DFT results

## Co2Pt5Ni3 (C2/m)
SOGGA results
density of states N(E) averaged over approximately E<sub>F</sub> ± 0.2 eV: 1.258 states/eV per atom
spin polarization ratio near the Fermi energy: -56.50 %
maximum site-projected spin moment: 1.931 μ_B

## VFe2Pt2, (001) film, about 8 Å thick ({110} on the underlying tetragonal axes)
LDA results
remark: doubtful
density of states N(E) averaged over approximately E<sub>F</sub> ± 0.2 eV: 1.193 states/eV per atom
spin polarization ratio near the Fermi energy: -28.48 %
maximum site-projected spin moment: 2.555 μ_B

## Pd<sub>5</sub>Cu<sub>2</sub>Sb (I4/mmm, no. 139)
PBEsol results
density of states N(E) averaged over approximately E<sub>F</sub> ± 0.2 eV: 0.433 states/eV per atom
VRH shear modulus G: 53.86 GPa
Young's modulus (Voigt–Reuss–Hill average): 147.1 GPa
second-order elastic constant C<sub>11</sub>: 253.3 GPa
second-order elastic constant C<sub>12</sub>: 132.3 GPa
second-order elastic constant C<sub>13</sub>: 166.6 GPa

## Cu6Zn (R-3), (11-20) surface, 10.1 Å film
r²SCAN results
density of states N(E) averaged over approximately E<sub>F</sub> ± 0.2 eV: 0.299 states/eV per atom

## Zr<sub>3</sub>Ti<sub>2</sub>N<sub>5</sub>(010) surface (Immm, no. 71), 4.4 Å slab
r²SCAN results
remark: doubtful
density of states N(E) averaged over approximately E<sub>F</sub> ± 0.2 eV: 0.462 states/eV per atom

## Ru<sub>5</sub>Pt<sub>2</sub>(010) surface (Immm, no. 71), 7.6 Å slab
PBEsol results
density of states N(E) averaged over approximately E<sub>F</sub> ± 0.2 eV: 1.220 states/eV per atom

## Ta<sub>3</sub>W<sub>4</sub>Mo(110) surface (P4/mmm, no. 123), 6.8 Å slab
r²SCAN results
remark: doubtful
density of states N(E) averaged over approximately E<sub>F</sub> ± 0.2 eV: 0.871 states/eV per atom

## NiCu<sub>2</sub>Zn<sub>3</sub>(10-10) surface (P-3m1, no. 164), 3.5 Å slab
r²SCAN results
remark: doubtful
density of states N(E) averaged over approximately E<sub>F</sub> ± 0.2 eV: 0.384 states/eV per atom

## Hf<sub>2</sub>Ti<sub>2</sub>N<sub>3</sub>(001) surface (C2/m, no. 12), 15.2 Å slab
OFR2 results
density of states N(E) averaged over approximately E<sub>F</sub> ± 0.2 eV: 0.542 states/eV per atom

## Fe<sub>4</sub>Pt<sub>4</sub>Ni(100) surface (I4/mmm, no. 139), 16.1 Å slab
LDA results
density of states N(E) averaged over approximately E<sub>F</sub> ± 0.2 eV: 1.105 states/eV per atom
spin polarization ratio near the Fermi energy: -51.02 %
maximum site-projected spin moment: 2.994 μ_B

## Sc<sub>2</sub>SbBi(100) surface (Pbcm, no. 57), 8.3 Å slab
optB88-vdW results
density of states N(E) averaged over approximately E<sub>F</sub> ± 0.2 eV: 0.233 states/eV per atom

## BaLaAu<sub>2</sub>Sn<sub>2</sub>(11-20) surface (P-3m1, no. 164), 7.2 Å slab
r²SCAN results
density of states N(E) averaged over approximately E<sub>F</sub> ± 0.2 eV: 0.638 states/eV per atom